First-principles data

| formula | symmetry | system | method | remark | result |
|---|---|---|---|---|---|
| monoclinic ordered Hf0.5Zr0.5O2 | P2_1 | - | MACE-MPA-0 (machine-learned potential) | - | average volume per atom 12 Å^3/atom |
| NbWMoSi6 | Fmm2 | (100) surface, 9.1 Å film | DFT-r2SCAN | - | electronic DOS in a window of about ±0.2 eV centered on the Fermi energy 0.514 states/eV per atom |
| rhombohedral ordered Sc0.6In0.2Al0.2N | R3m | neutral missing Sc atom (site 3 of 3), 30-atom cell | DFT-r2SCAN | doubtful: the moment doesn't fit the electron count, so bands are partly filled on this k-mesh | net μ_spin per cell 0.751 μB; largest local magnetic moment (spin contribution) 0.087 μB |
| trigonal PbSi3C4 | P3m1 | - | DFT-PBEsol | - | average volume per atom 12 Å^3/atom |
| 2H-CuInO2 | P63/mmc | Cd substituting for In, 1 in 8 | DFT-PBEsol | - | theoretical largest energy gap near the Fermi level 0.462 eV; theoretical energy gap between occupied and unoccupied states 0.000 eV |
| monteponite (CdO) | - | (001) surface, 4.8 Å film | DFT-PBE | - | electronic DOS in a window of about ±0.2 eV centered on the Fermi energy 0.073 states/eV per atom |
| orthorhombic ordered Hf0.25Zr0.25Ti0.5O2 | Cmm2 | neutral missing Ti atom (site 1 of 2), 24-atom cell, from the pure elements | DFT-r2SCAN | doubtful: it includes the strain energy of another functional's geometry | energy of formation 16.1 eV |
| trigonal ordered MoS1.5Se0.5 | P-3m1 | Cl incorporated on the S sublattice (site 1 of 3), 1 in 18 | PBE+D3(BJ) | - | unit cell dimension a 3.176 Å; lattice constant c 24.53 Å; average of the 3 shortest interatomic distances from the doping site 2.493 Å; atomic volume change ΔΩ/Ω0 -0.043 % |
| orthorhombic SiPBr | Ima2 | Te incorporated on the Br sublattice, 1 in 10 | DFT (LDA) | doubtful: it includes the strain energy of another functional's geometry | energy of substitution 1.2 eV |
| Ca3MgSe4 | Pm-3m | - | DFT-r2SCAN | - | isotropic aggregate VS 3.117 km/s; Debye temperature from elastic constants 351.5 K |
| cubic CuRu3 | Pm-3m | - | DFT-PBE | - | magnetic moment 0.4 μ_B/atom |
| tetragonal Mo2Co2Ni | I4/mmm | - | DFT-r2SCAN | - | magnetic moment 0.7 μ_B/atom |
| Ir2Zn11 | I-43m | Ru substituting for Ir, 1 in 4 | DFT-PBE | doubtful | electronic DOS in a window of about ±0.4 eV centered on the Fermi energy 0.381 states/eV per atom |
| Sn5SiGe6 | P31m | neutral Ge vacancy (site 1 of 3), 36-atom cell | PBE+rVV10L | - | theoretical energy gap between occupied and unoccupied states 0.000 eV |
| BaSrTi2O6 | Cm | neutral O interstitial, 30-atom cell | DFT-PBEsol | - | maximum host-atom displacement 0.946 Å |
| Fe2CoNi2 | I4mm | Al substituting for Fe (next to 8 Fe and 4 Ni), 25% Al | DFT-PBEsol | - | unit cell dimension a 2.491 Å; lattice constant c 17.48 Å; average of the 12 shortest interatomic distances from the doping site 2.509 Å; atomic volume change ΔΩ/Ω0 1.630 % |
| monoclinic TaVH | Cm | - | MACE-MPA-0 (machine-learned potential) | - | formation energy per atom -0.2 eV atom⁻¹ |
| skippenite (Bi2Se2Te) | R-3m | two-dimensional structure, 1 layer | PBE0@PBE | - | electron affinity χ 4.3 eV |
| AlB2N3 | - | two-dimensional structure | LDA (VWN) | - | theoretical energy band gap 3.9 eV |
| cubic FeGe2TaO6 | Fm-3m | - | RPBE | doubtful: it includes the strain energy of another functional's geometry | formation energy per atom -1.2 eV atom⁻¹ |
| (100) tetragonal Li3AgCl3Br surface | I4mm | 10.3 Å film | DFT-PBE | - | theoretical energy band gap 2.7 eV |
| Ga2Te5 | I4/m | Ge substituting for Ga, 1 in 8 | DFT-r2SCAN | - | unit cell dimension a 8.134 Å; lattice constant c 6.941 Å; average of the 4 shortest interatomic distances from the doping site 2.748 Å; atomic volume change ΔΩ/Ω0 -0.105 % |
| (010) CrB-type YGe surface | - | 21.5 Å film | SCAN | - | electron work function 2.6 eV |
| (010) orthorhombic MnCoSi surface | - | 3.6 Å film | DFT-PBEsol | - | electronic DOS in a window of about ±0.2 eV centered on the Fermi energy 0.834 states/eV per atom; spin polarization near EF -10.51 %; largest local magnetic moment (spin contribution) 3.093 μB |